[r2SCAN+rVV10] polar Pca2₁ phase of Hf0.5Zr0.5O2 with 9.38 cat.% Sc and 9.38 cat.% V, fully relaxed Hf13Zr13Sc3V3O64 supercell, one special quasi-random structure: effective coordination number of Sc = 6.2, mean bond length of Sc = 2.139 Å, effective coordination number of Hf = 6.4, mean bond length of Hf = 2.116 Å, effective coordination number of Zr = 6.7, mean bond length of Zr = 2.137 Å